Simulation summary

Q: What does r2SCAN+rVV10 give for one H2 molecule on free-standing monolayer 1H-WSe2 with two Se vacancies, one in each face and as close as they can be (in its physisorption well) (remark: the molecule can also react with the sheet)?
A: The H-H bond length in the molecule is 0.745 Å, the displacement of the most displaced sheet atom is 0.00 angstrom and the total magnetic moment μ_tot (spin contribution) is 0.00 Bohr magnetons.

Task: estimate the r2SCAN+rVV10 result for one H2 molecule on free-standing graphene with a divacancy whose 4 rim atoms are replaced by O (in its physisorption well).
Answer: H-H bond length in the molecule 0.745 Å, displacement of the most displaced sheet atom 0.01 angstrom and total magnetic moment μ_tot (spin contribution) 0.00 Bohr magnetons